Computed values

With DFT-PBEsol, we obtain for MgHg$_2$ZnTe$_4$ [No. 115] a Debye temperature derived from elastic moduli of 160.1 K.

With DFT-PBEsol, we obtain for MgGaAlS$_3$Te [No. 1] a Debye temperature derived from elastic moduli of 273.2 K.